{"compound": "GaN (gallium(III) nitride)", "space_group": "P6₃/mmc, #194", "method": "DFT (PBEsol)", "remark": "doubtful: it includes the strain energy of another functional's geometry", "energy relative to the wurtzite structure [meV/atom]": 573.3}
{"compound": "Sc₂GeSiO₇", "space_group": "Cm, #8", "system": "-0.8% (001) biaxial strain", "method": "HSE06 hybrid DFT", "remark": "doubtful: it includes the strain energy of another functional's geometry", "energy relative to the unstrained cell [meV/atom]": 2.103}